Computed values

Task: estimate the DFT (r2SCAN) result for In3AlP3As (R3m, No. 160).
Answer: calculated smallest direct gap 1.035 eV